According to one-shot HSE06 on r²SCAN+rVV10 orbitals and geometries, a freestanding (-111)-oriented monoclinic ZrO2 (P21/c) thin film with a thickness of 6 cation layers (H2O coverage of 2 per face, 2 La in place of Zr and 1 missing O per 44 Å² cell, dopants in the second cation plane from the surface) (remark: not checked against measurements) has an E_sol (from h-La2O3, releasing m-ZrO2) of 0.627 eV per La.